Computed values

a-GeSe2, one HF molecule; transition-state theory on rev-vdW-DF2 on r2SCAN+rVV10 geometries (remark: not checked against measurements; a learned potential made the glass; uncertain by an order of magnitude or more; a real film may be far more permeable; in some cells a lower path may be missing, or what the saddle joins is unconfirmed, or the top is approximate, as no saddle converged); log₁₀[P/(mol m⁻¹ s⁻¹ Pa⁻¹)] for the dilute gas at 200 °C, 5-cell median: -15.4; log₁₀[P/(mol m⁻¹ s⁻¹ Pa⁻¹)] for the dilute gas at 400 °C, 5-cell median: -15.1
B-niobium pentoxide, point defect Pt_Nb; DD-RSH-CAM (remark: a lower state may be missing; a further charge may be stable); q_min (lowest stable charge state): -3 e
cubic lanthanum oxide, point defect W_i; DD-RSH-CAM (remark: a lower state may be missing; a charge may not be stable; this method missed its lab check on levels); FWHM at 300 K of the luminescence from hole capture by a centre of charge +4: 0.75 eV
initially clean Ge(100)-p(2×2) (asymmetric dimers) with 0.8 HCl/nm² added, recoil ejection of Cl from the surface, 4.011 eV Cl recoil perpendicular to and away from the surface, outermost site, 1 Cl–Ge surface bond, cell area 1.28 nm², 0 K, one run; r2SCAN molecular dynamics; kinetic energy of Cl along the surface normal at t = 13.13 fs: 3.11 eV; kinetic energy of Cl along the surface normal at t = 24.12 fs: 2.27 eV; kinetic energy of Cl along the surface normal at t = 41.72 fs: 1.40 eV; kinetic energy of Cl along the surface normal at t = 61.52 fs: 0.93 eV; kinetic energy of Cl along the surface normal at t = 83.52 fs: 0.71 eV
SiO2(101) (α-cristobalite, 4.9 single silanols/nm²), band of the torsion of OH bonded to Ta (the lower in wavenumber of 2 such; one mode per cell) at the reacting site before the step Ta-O-H* + HfCl4 → Ta-O-HfCl3* + HCl (earlier: TaCl5 binds at O-H and loses Cl as HCl, then H2O replaces the grafted group's Cl with OH, releasing HCl (four times)), cell area 1.6 nm²; rev-vdW-DF2 (remark: such values missed their lab check in r2SCAN+rVV10; less sure, as it couples to atoms that were held); harmonic vibrational frequency: 442 cm^-1
O out-diffusion at the stepped Ru(10-15) surface, surface coverage of 4.9 O atoms per nm², 5 per supercell, most weakly adsorbed atom going from its most favorable site no deeper than 2.15 Å to its most favorable surface site, the rest left on the surface; RPBE + harmonic transition-state theory on rescaled rev-vdW-DF2 geometries and vibrations (remark: not checked against measurements); log₁₀(k/s⁻¹) at 200 °C: 12.5; log₁₀(k/s⁻¹) at 300 °C: 12.6; log₁₀(k/s⁻¹) at 400 °C: 12.7
amorphous In-Zn oxide (In:Zn = 1:1), O atom (neighbours Zn at 1.99 Å (which has 4 O), In at 2.13 Å (5 O), In at 2.14 Å (5 O), In at 2.15 Å (5 O); 2.81 Å from the defect) at an O vacancy (charge +2; the missing O was bonded to 3 In and 1 Zn; nearest metals In at 2.0 Å, Zn at 2.2 Å, In at 2.4 Å, In at 2.5 Å and In at 3.5 Å); LAK ΔSCF on r2SCAN geometries (remark: not checked against measurements; a learned potential made the glass; without the cell's charged background, about 0.2 eV higher per unit of positive charge); EB(O 1s) − ⟨EB(O 1s, defect-free film)⟩: 0.88 eV
decomposition of surface-bound SiH2Br2 to surface-bound SiHBr2 and H on Si-terminated ZrSi2(021) (c < a < b); r2SCAN+rVV10//rev-vdW-DF2 (remark: not checked against measurements); ΔrE for separately adsorbed species: -1.42 eV
near-interface Si dangling bond with two O and one Si back-bonds at SiO2 on Si(111), 1.4 Å into the amorphous SiO2 from interface 1, total charge -1, reaction: Si-H + H in a bond of the channel → bare Si + H2; r2SCAN (remark: one path at one site in one model; the bonds that change differ from those named; the same calculation in HSE06 missed its lab check); energy of the initial state relative to the neutral dangling bond alone, H2 in the gas and an electron at the conduction edge of Si: -0.63 eV
monoclinic Hf0.5Zr0.5O2 (P21/c) with uncompensated O vacancies on 3.12% of O sites, in-plane cell vectors of the polar phase's (001) plane scaled by -2% biaxial strain, own orientation of lowest energy, one special quasi-random Hf16Zr16O62 cell; LDA (remark: not checked against measurements); short lattice constant of the pseudocubic cell: 4.898 Å; length of the middle pseudocubic axis: 5.091 Å; longest pseudocubic lattice parameter: 5.281 Å
zinc oxide, point defect Pt_Zn, q = 0, 2 unpaired spins, Pt displaced off-site, Nd = 1×10²⁰ cm⁻³; PBEsol (partly with r2SCAN force constants) + T-matrix and Boltzmann transport (remark: the same calculation in r2SCAN missed its lab check; leaves out scattering by the defect's spin or reorientation; sensitive to a small gap between the defect's levels); 300 K lattice thermal conductivity k⊥c: 20.0 W/(m K); κL ∥ c at 300 K: 24.3 W/(m K)
amorphous In2O3, O atom (bonded to 4 In; 3.84 Å from the defect) at an O vacancy (charge +2; the missing O was bonded to 4 In; nearest metals In at 2.3 Å, In at 2.5 Å, In at 2.5 Å, In at 2.7 Å and In at 3.7 Å); LAK on r2SCAN geometries (remark: such values missed their lab check; a learned potential made the glass); C_Q(¹⁷O): 2.74 MHz
amorphous Ga2O3, reaction Ga-O + HBr → Ga-Br + H-O of one molecule with one Ga-O bond, at one 1.84 Å bond picked as typical, with the attacked Ga bonded to 4 O, and the leaving O to 3 Ga at angles of 114° and 114° to the bond; r2SCAN+rVV10 (remark: this method missed its lab check on reaction energies; a learned potential made the glass; other bonds change too; the search is unsure in glasses with a metal; the molecule falls apart with no barrier; the attacked bond doesn't fully break; includes a lasting rearrangement of the glass); product-state energy with the free molecule plus empty glass as the zero of energy (negative = more stable): 1.27 eV
HfO2/Si(001) interface, Si atom (bonded to 1 O at 1.67 Å and 2 Si at 2.38 Å; 2.1 Å from the defect's centre; 1.9 Å into the Si from the interface) at a Si vacancy (charge 0; 0.4 Å into the Si from the interface) in a stack; PBEsol ΔSCF on HSE06 geometries (remark: atoms' shifts narrowly missed their lab check; one small model of the interface; the frozen core made Si's shifts 12% too large in test molecules); Si 2p core-level shift relative to the same atom in the defect-free structure: 1.09 eV; initial-state contribution to the Si 2p core-level shift relative to the same atom without the defect: 1.15 eV; final-state (screening) contribution to the Si 2p binding energy shift relative to the same atom in the defect-free structure: -0.06 eV
gallium nitride, V_N-Sc_Ga associate, most favourable atomic arrangement for each defect charge; HSE06 (remark: not checked against measurements); relaxation volume in charge state 0: 2.4 Å³; biaxial strain coefficient of the formation energy, (001) plane, tensile strain positive, charge state q = 0: -90 meV/%; strain derivative of the defect formation energy for uniaxial stress along [100] (tensile strain positive), charge state 0, minimum over defect orientations: -60 meV/%; strain derivative of the defect formation energy for uniaxial stress along [100] (tensile strain positive), charge state 0, maximum over defect orientations: -14 meV/%
near-interface O vacancy complexed with 2 F atoms at o-HfO2(100)/a-SiO2, depth into orthorhombic HfO2 from interface 1: 0.7 Å; HISS (remark: one site in one model; a lower state of another sort isn't counted; includes a wider rearrangement of the stack; not checked against measurements); passivation energy gain relative to 2 free F atoms (positive = bound), for charge +2 both with and without the added atoms: 6.22 eV; binding energy (positive if bound) relative to 2 free F atoms (Fermi level at the VBM of orthorhombic HfO2): 6.22 eV; binding energy (positive if bound) relative to 2 free F atoms (Fermi level at mid-gap of orthorhombic HfO2): 8.40 eV